| compound | space group | system | experiment | theory | remark | result |
|---|---|---|---|---|---|---|
| SrPtO3 | Cmcm | neutral Pt vacancy, 30-atom cell | - | HSE06 hybrid DFT | - | calculated widest gap near the Fermi level 0.512 eV; calculated gap between filled and empty levels 0.000 eV; net spin moment of the cell 4 μB; largest spin moment on one atom 0.416 μB |
| AuCoS2 | P6_3/mmc, #194 | - | - | HSE06 hybrid DFT | - | calculated widest gap near the Fermi level 1.218 eV; calculated gap between filled and empty levels 1.218 eV |
| orthorhombic calcium titanate | Pnma, #62 | - | band gap 3.6 eV (approximate) | HISS | - | calculated widest gap near the Fermi level 4.741 eV; calculated gap between filled and empty levels 4.741 eV |
| RbK3Au2Sb2 | Pm, #6 | - | - | HSE06 hybrid DFT | - | calculated widest gap near the Fermi level 1.473 eV; calculated gap between filled and empty levels 1.473 eV |
| Mg2Cd3HgTe6 | P-4m2, #115 | neutral Mg interstitial, calculated in a cell of 24 atoms | - | HSE06 hybrid DFT | - | calculated widest gap near the Fermi level 0.423 eV; calculated gap between filled and empty levels 0.423 eV |
| copper(III) fluoride | - | neutral vacancy on the F sublattice in a sheet, calculated in a cell of 32 atoms | - | HSE06 hybrid DFT | - | calculated widest gap near the Fermi level 1.352 eV |
| Na2YInI6 | R3 | neutral Na vacancy (site 1 of 2), 30-atom cell | - | HSE06 hybrid DFT | - | calculated widest gap near the Fermi level 2.213 eV; calculated gap between filled and empty levels 0.700 eV; net spin moment of the cell 1 μB; largest spin moment on one atom 0.321 μB |
| NaAlSe2 | C2/c, #15 | I atom occupying a Se lattice site, site fraction 1/16 | - | AM05 | doubtful: the moment doesn't fit the electron count, so bands are partly filled on this k-mesh | calculated widest gap near the Fermi level 2.103 eV; calculated gap between filled and empty levels 0.000 eV |